First-principles data

BaPbLa2Ga2O8 (P21), temperature: 300; HSE06 hybrid DFT; phonon thermal conductivity along c at 300 K from Boltzmann transport calculations with the HSE06 hybrid functional 1.08 W/m-K
MoRu3Si4 (R3); r2SCAN meta-GGA; calculated density 7.99 g/cm^3; decomposition energy ΔEd (compound minus competing phases) 62 meV atom⁻¹; cohesive energy Ec 5.93 eV atom⁻¹; N(EF) 0.64 per eV per atom